DFT-PBEsol gives the (110) surface of PrScAgZn (P4mm) (4.7 Å film) a work function Φ of 3.7 eV.
DFT-PBEsol gives the (10-10) surface of NiAs-type VP (P63/mmc) (5.4 Å film) a work function Φ of 4.9 eV.
AM05 gives titanium monosilicide (100) (Cmmm) (10.9 Å slab) a work function Φ of 3.8 eV.
DFT-PBEsol gives ZrTiC2 (11-20) (R-3m) (8.0 Å slab) a work function Φ of 3.8 eV.